{"compound": "KCeAuSe3", "space_group": "Cmcm", "system": "197Au Mössbauer spectrum", "method": "r2SCAN+rVV10", "nuclear quadrupole splitting of Au [mm/s]": -1.03, "Vzz(Au) [×10²¹ V/m²]": -9.67, "asymmetry parameter η of the Au EFG tensor": 0.18}